formula & symmetry & case & theory & remark & result \\
\hline
triclinic cesium silver aluminum oxide Cs$_{3}$AgAl$_{4}$O$_{8}$ & P$\bar{1}$ & - & DFT (r2SCAN) & - & electronic contribution to the dielectric constant from r2SCAN 2.76 \\
biphenyl (C$_{12}$H$_{10}$) & - & (10$\bar{1}$) surface plane & r²SCAN+rVV10 & - & E$_{surf}$ 0.13 J/m2 \\
orthorhombic Co-Ga-Al compound CoGaAl & Pnma & - & DFT (r2SCAN) & - & calculated density 5.87 g/cc; E$_{compound}$ − E$_{competing}$ phases 95 meV per atom; atomisation energy per atom 3.98 eV per atom; density of states at the Fermi energy 0.44 per eV per atom \\
cubic V-Mo-Tc compound VMo$_{2}$Tc & Fm$\bar{3}$m & - & DFT (r2SCAN) & the magnetic order is undecided & net spin moment 0.01 μB per atom \\
monoclinic Ge$_{2}$B$_{2}$O$_{7}$ & C2/m & - & DFT (r2SCAN) & - & calculated density 4.97 g/cc; E$_{compound}$ − E$_{competing}$ phases 147 meV per atom; atomisation energy per atom 5.64 eV per atom \\
hexagonal Ti-Pt-Ga compound TiPtGa & P6$_{3}$/mmc & - & DFT (r2SCAN) & - & calculated density 11.32 g/cc; atomisation energy per atom 5.29 eV per atom; density of states at the Fermi energy 0.452 per eV per atom \\
rhombohedral Na-Hg compound Na$_{2}$Hg$_{7}$ & R$\bar{3}$m & - & DFT (r2SCAN) & - & average volume per atom 24.9 A^3/atom \\
LaFe6Ni2TlSb24 & R-3 & - & DFT (r2SCAN) & - & average volume per atom 22.5 A^3/atom \\
Li8InGa7Te16 & P2 & - & r²SCAN+rVV10 & - & incompressibility 31 GPa \\
hexagonal GeTe (germanium telluride) & P6$_{3}$mc & - & Boltzmann transport at a constant relaxation time (r²SCAN's bands fitted to HSE06's, with spin-orbit coupling) & - & Seebeck coefficient at 300 K and a hole concentration of 10²⁰ cm⁻³ in the constant relaxation time approximation 34 uV/K; best-to-worst-axis S²σ ratio at 300 K, at the electron concentration that maximises the best-axis S²σ 2.0; complexity factor (n-type, 10²⁰ carriers/cm³, 300 K) 7.7; Fermi surface complexity factor at 300 K for a hole concentration of 10²⁰ cm⁻³ 0.8 \\
hexagonal sodium beryllium antimonide NaBeSb & P6$_{3}$/mmc & - & hybrid DFT (HSE06) & - & calculated bandgap 1.50 eV \\
Ti2CO & R-3m & - & DFT (r2SCAN) & - & calculated density 5.14 g/cc; E$_{compound}$ − E$_{competing}$ phases -9 meV per atom; atomisation energy per atom 6.91 eV per atom; density of states at the Fermi energy 0.41 per eV per atom \\
orthorhombic calcium magnesium tungsten nitride CaMg$_{2}$WN$_{4}$ & Pmn2$_{1}$ & - & DFT (r2SCAN) & - & high-frequency dielectric constant ε$_{∞}$ 4.64; minimum optical phonon frequency at q = 0 113 cm-1; frequency of the highest optical mode at the Γ point (LO–TO splitting included) 930 cm-1; mean polar phonon frequency 328 cm-1 \\
hexagonal Ge$_{2}$Si & P$\bar{6}$2m & - & hybrid DFT (HSE06) & - & calculated direct band gap 0.83 eV; calculated electronic band gap E$_{g}$ with SOC included 0.66 eV; calculated density 4.39 g/cc; E$_{compound}$ − E$_{competing}$ phases 25 meV per atom \\
monoclinic C$_{8}$H$_{10}$BN & P2$_{1}$ & - & r²SCAN+D4 & - & E$_{f}$ 0.00 eV per atom \\
orthorhombic Os$_{2}$TlO$_{2}$Br$_{4}$ & Cmmm & - & r²SCAN+rVV10 & - & calculated density 7.46 g/cc; E$_{compound}$ − E$_{competing}$ phases 211 meV per atom; atomisation energy per atom 3.96 eV per atom; density of states at the Fermi energy 0.34 per eV per atom \\